Within transition-state theory on ωB97M-V//r2SCAN+rVV10, bis(ethylcyclopentadienyl)ruthenium adsorbed on a full inhibitor layer of (dimethylamino)dimethyl(3,3,3-trifluoropropyl)silane (bound by SiMe2(C2H4CF3)(NMe2) + H* → SiC5H10F3* + C2H7N; 0.7 per nm²) on methylated a-SiO$_2$ (SiOCH model) with 2.8 Si-CH$_3$ and 1.4 OH per nm² (supercell area 1.45 nm², p$_{gas}$ = 10 Pa) (remark: not checked against measurements; one patch of a glass that a learned potential made; the slab may have a lower form; with estimated vibrations) is found to have a log10(θ) at adsorption-desorption equilibrium for the intact molecule, 250 °C, reactions ignored of -7.3.